| compound | space group | functional | volume per atom [Å^3/atom] |
|---|---|---|---|
| TaFe4Zn intermetallic | F-43m | PBEsol | 12.1 |